Calculated properties

r²SCAN+rVV10 gives HgTe2 in Pnnm, No. 58 a density ρ of 7.72 g/cm^3, a formation energy with respect to competing phases of 133 meV atom⁻¹, a cohesive energy of 1.89 eV atom⁻¹ and a N(E_F) of 0.25 per eV per atom.